DFT results

Ag₂SiSeTe₂ [#36], (100) biaxial strain, ε = +0.8% / r2SCAN / first-shell Si bond distance (max.) 2.476 Å / strain along the (100) plane normal -0.951 %